formula  space group  system  theory  remark  result
SrLa2Ag3Au3  P-62m  on the lattice of SrLa2Cu3Ag3  r2SCAN  -  electronic DOS in a window of about ±0.2 eV centered on the Fermi energy 0.576 states/eV per atom
K2NiF4-type Sr$_2$MoO$_4$  -  -  PBEsol+DMFT  -  largest screened d-shell local moment in the paramagnetic phase 0.862 μ_B; instantaneous d-shell moment (maximum over sites) 1.851 μ_B; m*/m$_{band}$ 2.026
VCrPt6  P4/mmm  -1.5% biaxial strain in the (001) plane  HSE06  -  calculated band gap 0.00 eV
V3RuNi3Si5  R3m  -  r2SCAN  doubtful: it includes the strain energy of another functional's geometry  E$_{form}$ -0.25 eV atom⁻¹
Nb$_3$Cr$_5$  Im$\bar{3}$m  -  HSE06  -  electronic DOS in a window of about ±0.2 eV centered on the Fermi energy 0.446 states/eV per atom
delta-Gd$_6$UO$_{12}$  -  -  PBEsol+U  -  V/N 14.5 A^3/atom
ReTiSe$_4$  Cmmm  -  r²SCAN+rVV10  doubtful: it includes the strain energy of another functional's geometry  E$_{form}$ -0.52 eV atom⁻¹
Zn$_2$GaMg  Pmma  under uniaxial strain of +2% in the [001] direction  MACE-MPA-0 (machine-learned potential)  -  strain energy 0.988 meV/atom; uniaxial stress (tension positive) 0.923 GPa